Simulation summary

Calculations on ordered Ta$_{0.5}$Nb$_{1.5}$CN (space group No. 25) with r2SCAN yield a mean atomic volume of 11.2 Å3/atom. Calculations on rock-salt VH (space group Fm-3m) with PBEsol (remark: without LO-TO splitting) yield a top zone-centre optical mode of 1044 1/cm. Calculations on Co3PtSi4 (space group R3) with GFN1-xTB (tight binding) yield a polycrystalline shear modulus in the Voigt-Reuss-Hill approximation of 50.47 GPa, a Hill-averaged Young's modulus of 135.9 GPa, an elastic stiffness constant C$_{11}$ of 223.7 GPa, an elastic stiffness constant C$_{12}$ of 124.8 GPa, an elastic stiffness constant C$_{13}$ of 111.4 GPa and an elastic stiffness constant C$_{33}$ of 188.4 GPa. Calculations on NbW$_2$CN$_2$ (space group No. 187) with LDA yield a density of electronic states g(E) within roughly 0.2 eV on either side of the Fermi level of 0.286 states/eV per atom. Calculations on Fe$_7$Pt (space group No. 229) with PBE yield a net spin moment of 2.24 Bohr magnetons per atom. With PBE, we obtain for CaPd$_2$As$_2$ (space group No. 139) a mean atomic volume of 19.5 Å3/atom. With PET-OMAD-S (machine-learned potential), we obtain for TiSi$_2$O$_6$ (space group No. 15) a mean atomic volume of 11.7 Å3/atom. Calculations on WCo$_4$Ni$_3$ (space group No. 115) with PET-OMat-S (machine-learned potential) yield a mean atomic volume of 11.4 Å3/atom. With LDA, we obtain for ordered Sc$_{0.5}$Al$_{0.5}$N (space group No. 166) (ε$_{biax}$ = +2% in the (0001) plane) a cell length a of 3.062 angstrom, a lattice constant c of 29.14 angstrom, a mass per unit volume of 4.210 g/cm^3, an avg. NN distance r$_{NN}$ of 2.130 angstrom, a d$_{min}$(N–first shell) of 2.087 angstrom and a maximum distance from N to its first-shell neighbors of 2.194 angstrom. With LDA, we obtain for an atomically thin sheet of CdCl$_2$ (biaxially strained in plane by +0.8%) a computed lowest direct bandgap of 3.941 eV. Calculations on Mn$_4$ZnO$_8$ (space group No. 12) with MACE-MPA-0 (machine-learned potential) yield a mean atomic volume of 11.9 Å3/atom. Calculations on TaI4 (space group P4/mcc) with PBE (remark: doubtful: it includes the strain energy of another functional's geometry) yield a formation enthalpy of -0.48 eV atom⁻¹.